Q: What does ωB97M-V/SMD//B3LYP-D4 give for the aqueous cleavage of the Si-O bond of Si(OSi(OH)3)2F-OSi(OH)3 (a cluster model of SiO2) by OH⁻ (3 further explicit waters, etchant at 1 mol/L, associative path) (remark: this method missed its lab check)?
A: The gas-phase electronic part of the Gibbs energy barrier at 25 °C is 37.4 kJ/mol, the continuum solvation part of the Gibbs energy barrier at 25 °C is 17.5 kJ/mol, the zero-point part of the Gibbs energy barrier at 25 °C is -4.1 kJ/mol, the thermal enthalpy part of the Gibbs energy barrier at 25 °C is -3.1 kJ/mol and the entropic (-TΔS) part of the Gibbs energy barrier at 25 °C is 8.8 kJ/mol.

Q: What does a collision-limit estimate on ωB97M(2)//PBE0-D3(BJ) give for the gas-phase reaction TaCl5(NCMe) → TaCl5 + MeCN (NCMe: acetonitrile) (remark: not checked against measurements)?
A: The log10 of an upper bound on the high-pressure rate constant in s⁻¹ (200 °C) is 8.8, the log10 of an upper bound on the high-pressure rate constant in s⁻¹ (300 °C) is 10.4 and the log10 of an upper bound on the high-pressure rate constant in s⁻¹ (400 °C) is 11.5.